Calculated properties

H_O (one H on an O site) in amorphous Ga-Sn-Zn oxide with Ga:Sn:Zn = 1:2:4 (site-averaged value) was studied in r²SCAN (remark: a learned potential made the glass; not checked against measurements), where its E_a,min of the single hop from H on metal to hydroxyl, q = +1 equals 1.35 eV and its min. hopping barrier (single hop), H moving among metals, charge state +1 equals 1.49 eV.
interstitial F in amorphous InGaZnO4 (mean over 3 sites with 1 In + 3 Zn around the defect's anion) was studied in HSE (remark: a learned potential made the glass; not checked against measurements; a lower hop is often missed; one hop doesn't show how mobile it is), where its minimum E_a for a single F hop (q = -1) equals 1.54 eV.
vacant O site in amorphous In–Ga–Sn oxide (In:Ga:Sn = 4:1:1) (mean for 5 oxygen sites, each surrounded by 3 In) was studied in HSE (remark: a learned potential made the glass; not checked against measurements), where its minimum one-hop energy barrier for vacancy migration, charge +2 equals 0.96 eV.
Within HISS, an H atom trapped in an O vacancy in amorphous In-Ga-Sn-Zn oxide (In:Ga:Sn:Zn = 2:1:1:2) (site-averaged value) (remark: a learned potential made the glass; not checked against measurements; in r2SCAN it would probably ionise first at some sites) is found to have an E_a,min of the single hop from H on metal to hydroxyl, q = +1 of 1.51 eV.
interstitial F in amorphous Ga-Zn oxide (Ga:Zn = 5:1) (mean over sites) was studied in HSE (remark: a learned potential made the glass; not checked against measurements; a lower hop is often missed; one hop doesn't show how mobile it is), where its minimum E_a for a single F hop (q = -1) equals 0.84 eV.
Within HSE06 (relaxed in HSE06), interstitial H in amorphous In-Nb oxide (In:Nb = 5:1) (mean over sites) (remark: a learned potential made the glass; not checked against measurements; in r2SCAN it would probably ionise first at some sites) is found to have a min. hopping barrier (single hop), H moving among metals, charge state -1 of 0.96 eV.
H_i in a-Al-Sn-Zn-O (Al:Sn:Zn = 1:2:4) (site-averaged value) was studied in r²SCAN (remark: a learned potential made the glass; not checked against measurements; in r2SCAN it would probably ionise first at some sites), where its min. hopping barrier (single hop), H moving among metals, charge state -1 equals 0.70 eV.